| compound | space group | system | method | remark | result |
|---|---|---|---|---|---|
| CoNiGa2 | P4/mmm | P4/mmm order with 33% unlike pairs | PBEsol | - | density of states within about 0.4 eV of the Fermi level 0.520 states/eV per atom; energy relative to the P4/mmm order with 11% unlike pairs 5.598 meV/atom |
| AgHgKS2 | #12 | biaxial ε∥ = +1.5%, (010) plane | SevenNet-l3i5 (machine-learned potential) | - | energy relative to the unstrained cell 1.315 meV/atom; mean in-plane stress, positive in tension 0.479 GPa |
| AgS2Sb | #62 | 3 GPa | HSE06 | - | onset of strong absorption (10 per μm) 2.562 eV; reflectance at 589 nm 30.36 %; refractive index at 589 nm 3.454; extinction coefficient at 589 nm 0.001; refractive index at 193 nm 1.977; extinction coefficient at 193 nm 1.765 |
| Ga4In3N7 | #160 | - | HSE06 | - | calculated smallest direct gap 1.294 eV; shear modulus (Hill average) 80.19 GPa; Young's modulus (Hill average) 207.5 GPa; elastic constant C11 291.9 GPa; elastic constant C12 106.8 GPa; elastic constant C13 90.26 GPa |
| As2BGa2P | #44 | - | evGW0@PBEsol | - | calculated smallest direct gap 1.326 eV |
| IrNiPd2Si4 | #6 | - | optB88-vdW | doubtful: it includes the strain energy of another functional's geometry | formation energy -0.46 eV per atom |
| Ag2Al6CoRu | #156 | - | PBEsol | - | lowest optical phonon at the zone centre (negative if imaginary) 79.44 cm⁻¹ |
| Pd6MnNiS8 | P2/m | +1% uniaxial strain along [100], other dimensions held | HSE06 | - | net magnetic moment 0.30 μB per atom |